Calculated properties

MACE-MPA-0 (machine-learned potential) predicts that InGaNAs [P3m1, no. 156] has an elastic stiffness c44 of 24.32 GPa. DFT-PBEsol gives LuAl3C3 [P6_3/mmc, no. 194] an elastic stiffness c44 of 154.8 GPa, a ν_H of 0.168, a longitudinal sound speed in the polycrystalline material of 7.965 km s⁻¹, a polycrystalline transverse sound velocity of 5.031 km s⁻¹ and a Debye temperature (elastic) of 719.4 K. MACE-MPA-0 (machine-learned potential) gives TiTaNbCo9 [P4mm] an elastic stiffness c44 of 140.7 GPa. GFN1-xTB (tight binding) predicts that Ga4Al2NAs5 [P3m1, no. 156] has an elastic stiffness c44 of 21.73 GPa, a ν_H of 0.329, a Vickers hardness (empirical model) of 3.775 GPa, a longitudinal sound speed in the polycrystalline material of 4.574 km s⁻¹, a polycrystalline transverse sound velocity of 2.312 km s⁻¹ and a Debye temperature (elastic) of 278.2 K. PW91 gives half-Heusler HfNiSi an elastic stiffness c44 of 91.85 GPa, a ν_H of 0.262, a longitudinal sound speed in the polycrystalline material of 5.544 km s⁻¹, a polycrystalline transverse sound velocity of 3.147 km s⁻¹ and a Debye temperature (elastic) of 411.6 K. PW91 gives In2AlAs2Sb [I-4m2, no. 119] an elastic stiffness c44 of 32.40 GPa, a ν_H of 0.278, a Vickers hardness (empirical model) of 3.877 GPa, a longitudinal sound speed in the polycrystalline material of 4.120 km s⁻¹, a polycrystalline transverse sound velocity of 2.283 km s⁻¹ and a Debye temperature (elastic) of 244.6 K. MACE-MPA-0 (machine-learned potential) gives Fe2RhPd [P4/mmm, no. 123] (remark: not the ground state) an elastic stiffness c44 of 95.64 GPa, a ν_H of 0.320, a longitudinal sound speed in the polycrystalline material of 5.090 km s⁻¹, a polycrystalline transverse sound velocity of 2.618 km s⁻¹ and a Debye temperature (elastic) of 363.7 K. DFT-PBE predicts that Cu has an elastic stiffness c44 of 78.06 GPa, a ν_H of 0.338, a longitudinal sound speed in the polycrystalline material of 4.840 km s⁻¹, a polycrystalline transverse sound velocity of 2.393 km s⁻¹ and a Debye temperature (elastic) of 349.4 K. When it is measured, the C44 is 75.3 GPa (fcc, single crystal, 298 K), the Poisson's ratio is 0.326, the longitudinal speed of sound is 4660 m/s (sheet, grade M-1, acoustic wave velocities), the transverse speed of sound is 2270 m/s (298 K, rolled) and the Debye temperature is 343 K (calorimetric, low temperature). SevenNet-l3i5 (machine-learned potential) predicts that BaAl2HfO6 [P4/mmm, no. 123] has an elastic stiffness c44 of 117.3 GPa, a ν_H of 0.258, a longitudinal sound speed in the polycrystalline material of 6.730 km s⁻¹, a polycrystalline transverse sound velocity of 3.843 km s⁻¹ and a Debye temperature (elastic) of 578.4 K. Stillinger-Weber (force field) predicts that Cd2HgS2Se [P3m1, no. 156] has an elastic stiffness c44 of 28.72 GPa. MACE-MPA-0 (machine-learned potential) predicts that Cs2AuBiI6 [P4/mmm, no. 123] has an elastic stiffness c44 of 5.24 GPa, a ν_H of 0.297, a longitudinal sound speed in the polycrystalline material of 2.200 km s⁻¹, a polycrystalline transverse sound velocity of 1.183 km s⁻¹ and a Debye temperature (elastic) of 108.7 K. DFT-PBE predicts that ScPd2In [Fm-3m] (on the lattice of ScAg2In) has an elastic stiffness c44 of 39.35 GPa, an orientationally averaged unscreened plasma frequency of 5.426 eV, a directionally averaged resistivity–mean free path product of 10.73 10⁻¹⁶ Ω m², a ν_H of 0.330, a longitudinal sound speed in the polycrystalline material of 3.716 km s⁻¹ and a polycrystalline transverse sound velocity of 1.871 km s⁻¹. PET-MAD-S 1.6+D3(BJ) (machine-learned potential) gives BiSbI6 [R3, no. 146] an elastic stiffness c44 of 6.21 GPa and a ν_H of 0.242. PET-OMat-S (machine-learned potential) predicts that Nb2SnC MAX phase [P63/mmc] has an elastic stiffness c44 of 95.47 GPa. MACE-MPA-0 (machine-learned potential) predicts that Au2BiInO4 [P-3m1] has an elastic stiffness c44 of 21.29 GPa, a ν_H of 0.373, a longitudinal sound speed in the polycrystalline material of 3.639 km s⁻¹, a polycrystalline transverse sound velocity of 1.637 km s⁻¹ and a Debye temperature (elastic) of 213.6 K. DFT-PBE gives LiAg2Cd [Fm-3m, no. 225] an elastic stiffness c44 of 31.73 GPa and a ν_H of 0.419.